Ru2GeSi, thin film exposing the (100) face, thickness of about 10 Å, with substitution of the outermost Ge by Pb by PBE -> theoretical bandgap 0.0 eV
β-Pt2Si(10-10) slab, slab thickness = 5.6 Å by LDA -> E_vac − EF 5.3 eV; vs experiment: Pt2Si (I4/mmm): work function = 5.6 eV
Ge5STe4 [Cm], (010) surface, 4.1 Å film by PBE (remark: doubtful: it includes the strain energy of another functional's geometry) -> surface formation energy 0.1 J/m2
triclinic Al5InGa2P6As2 [#1] by r²SCAN -> E_f -0.6 eV atom⁻¹
hexagonal MnB2 [#191], neutral C interstitial, 24-atom cell, B-rich growth conditions by LDA (remark: not the ground state; doubtful: it includes the strain energy of another functional's geometry) -> ΔEf 4.3 eV
monoclinic CuAg4Al [#6] by LDA -> cell volume per atom 15 Å3/atom
OsRuAl4 [C2/m], (110) surface, 11.8 Å film by PBEsol -> mean NN distance 2.550 Å, z_max − z_min of the slab's atomic positions 10.73 Å, minimum atomic pair distance r_min 2.509 Å
trigonal HfTaNbC3(11-20) slab [#156], slab thickness = 8.0 Å by r²SCAN (remark: doubtful: it includes the strain energy of another functional's geometry) -> surface formation energy 3.5 J/m2
Zn2GeSiN4 [Pc] by PW91 -> E_f -0.5 eV atom⁻¹
BaSi [Cmcm], (001) surface, 4.1 Å film by PET-OMat-S (machine-learned potential) -> surface formation energy 0.5 J/m2
orthorhombic Cd2Hg3SeTe4(100) slab [#44], slab thickness = 9.1 Å by PBEsol -> ionization potential (IP) 5.1 eV
NaCl-type HfC(001) slab, slab thickness = 18.4 Å by PBEsol -> surface formation energy 2.0 J/m2; vs experiment: HfC (phase not stated): mean surface energy = 2.13 J/m² (1723 K, multiphase equilibrium)